DFT results

Sr₂NiMoO₆ (Fm-3m) was studied in r²SCAN+U and HSE06 (remark: has imaginary modes), where its high-frequency dielectric constant ε∞ equals 4.73, its refractive index equals 2.17, its refractive index anisotropy (Δn) equals 0.000, its sub-bandgap reflectance equals 0.137, its electronic polarizability αe equals 16.2 Å³ per formula unit and its maximum polar LO phonon wavenumber equals 789 1/cm.
Within HSE06, Li₂Mg₂Si₄O₁₁ (P-1) is found to have a high-frequency dielectric constant ε∞ of 2.56, a refractive index of 1.60, a refractive index anisotropy (Δn) of 0.015, a sub-bandgap reflectance of 0.053 and an electronic polarizability αe of 16.6 Å³ per formula unit.
CsZnPO₄ (Pna2₁) was studied in r2SCAN (remark: has imaginary modes), where its high-frequency dielectric constant ε∞ equals 2.59, its refractive index equals 1.61, its refractive index anisotropy (Δn) equals 0.015, its sub-bandgap reflectance equals 0.055, its electronic polarizability αe equals 9.74 Å³ per formula unit and its maximum polar LO phonon wavenumber equals 1165 1/cm.
Within HSE06, Y₂CuGe₄O₁₂ (P-1) is found to have a high-frequency dielectric constant ε∞ of 3.22, a refractive index of 1.79, a refractive index anisotropy (Δn) of 0.071, a sub-bandgap reflectance of 0.081 and an electronic polarizability αe of 25.5 Å³ per formula unit.
Dy₃BeCrS₇ (P6₃) was studied in r²SCAN and HSE06, where its high-frequency dielectric constant ε∞ equals 6.68, its ionic part of the relative permittivity equals 8.20, its refractive index equals 2.59, its refractive index anisotropy (Δn) equals 0.090, its sub-bandgap reflectance equals 0.195 and its electronic polarizability αe equals 37.1 Å³ per formula unit.
CuScZrS4 (Imma) was studied in HSE06, where its high-frequency dielectric constant ε∞ equals 8.21, its refractive index equals 2.87, its refractive index anisotropy (Δn) equals 0.016, its sub-bandgap reflectance equals 0.233 and its electronic polarizability αe equals 23.9 Å³ per formula unit.
Within r2SCAN, GaHfSbO₆ (P4₂nm) is found to have a high-frequency dielectric constant ε∞ of 4.16, an ionic part of the relative permittivity of 11.5, a refractive index of 2.04, a refractive index anisotropy (Δn) of 0.112, a sub-bandgap reflectance of 0.117 and an electronic polarizability αe of 12.5 Å³ per formula unit.
Within HSE06, ZnS₂O₆F₂ (P-3) is found to have a high-frequency dielectric constant ε∞ of 2.28, a refractive index of 1.51, a refractive index anisotropy (Δn) of 0.063, a sub-bandgap reflectance of 0.041 and an electronic polarizability αe of 10.1 Å³ per formula unit.